Computed values

With GGA-PBEsol, we obtain for a single tungsten adatom on Cu(100) whose surface layer is a quarter Pd (remark: not checked against measurements; functionals disagree on its spin; the added element's arrangement is assumed) a hopping diffusion barrier E_hop along the lowest-barrier direction of 0.973 eV and an exchange diffusion barrier with a surface atom of 0.353 eV. Calculations on an isolated Pt adatom on Mo(110) under 3% biaxial tensile strain with r2SCAN+rVV10 (remark: not checked against measurements) yield a hopping diffusion barrier E_hop along the lowest-barrier direction of 0.553 eV. With r2SCAN+rVV10, we obtain for a single Pb adatom on Rh(111) (remark: this method missed its lab check on barriers; the slab's magnetism may be an artefact) a hopping diffusion barrier E_hop along the lowest-barrier direction of 0.091 eV. With rev-vdW-DF2, we obtain for an isolated Ga atom on Ru(0001) precovered with 1 ML of fcc-site H (remark: the same calculation in r2SCAN+rVV10 missed its lab check on barriers) a hopping diffusion barrier E_hop along the lowest-barrier direction of 0.068 eV. Calculations on an isolated Mn adatom on Ag(111) under 3% biaxial tensile strain with r2SCAN+rVV10 (remark: not checked against measurements) yield a hopping diffusion barrier E_hop along the lowest-barrier direction of 0.044 eV. With GGA-PBEsol, we obtain for a single Os adatom on monolayer MoTe2 (remark: the same calculation in r2SCAN+rVV10 missed its lab check on barriers; the adatom is metastable, as it's lower once it enters or rearranges the surface) a hopping diffusion barrier E_hop along the lowest-barrier direction of 1.528 eV. Calculations on Ir_1 on Pt(100) with r2SCAN+rVV10 (remark: this method missed its lab check on barriers; functionals disagree on its spin) yield a hopping diffusion barrier E_hop along the lowest-barrier direction of 1.440 eV and an exchange diffusion barrier with a surface atom of 0.187 eV. Calculations on a single copper adatom on Al(111) whose surface layer is a quarter Ni with RPBE (remark: not checked against measurements; the adatom is only metastable, as it can enter the surface; the search for paths was incomplete; a lower route may have been missed; a lower site may have been missed; the adatom is metastable, as it's lower once it enters or rearranges the surface; the clean slab's structure differs between functionals; the added element's arrangement is assumed) yield a hopping diffusion barrier E_hop along the lowest-barrier direction of 1.550 eV and an activation energy for adatom hopping in the second easiest direction of 1.550 eV.